formula; space group; case; theory; remark; result
Fe₂B; I4/mcm; -; PBEsol+DMFT; -; "largest lasting moment of a d shell in the paramagnet 0.867 μB; largest instantaneous moment of a d shell 1.930 μB; mass enhancement of the quasiparticles 2.111"
Hf₂TaMn₃; R3̄m; -; r²SCAN; -; formation energy -0.11 eV per atom
ScZrP2; P4/mmm; -; TPSS; -; calculated band gap 0.00 eV
Y2MnS4; Cmc21; no spin; GGA-PBEsol; -; density of states within about 0.4 eV of the Fermi level 0.642 states/eV per atom
ZrCu₄Mg; F4̄3m; -; r²SCAN; -; "density of states within about 0.2 eV of the Fermi level 0.404 states/eV per atom; shear modulus (Hill average) 61.10 GPa; Young's modulus (Hill average) 158.1 GPa; elastic constant C11 190.3 GPa; elastic constant C12 96.63 GPa; elastic constant C44 73.00 GPa"
Nb₂Mn; I4/mmm; -; MACE-MPA-0 (machine-learned potential); -; formation energy -0.08 eV per atom
Sn₃Pb₃Se₅Te; P4mm; -; HSE; doubtful: the cells may differ in a second way, such as a distortion that only some of them made, so their differences needn't come from the stated change; calculated smallest direct gap 0.601 eV
CuCo₂Al₃; I4/mmm; +6.75% shear strain between [100] and [001]; WC; -; density of states within about 0.4 eV of the Fermi level 0.507 states/eV per atom
V₂MoO₈; Cmm2; +1.5% uniaxial strain along [100], other dimensions held; HSE; -; calculated band gap 2.04 eV
Sc4C; Cmce; -; r²SCAN; -; volume 20.7 Å³ per atom
Ba₃In₂Bi₄; C2/m; -; GGA-PBEsol; -; density of states within about 0.2 eV of the Fermi level 0.278 states/eV per atom
Cu₂SnTe₃; Cc; -; PET-OMat-S (machine-learned potential); -; volume 29.4 Å³ per atom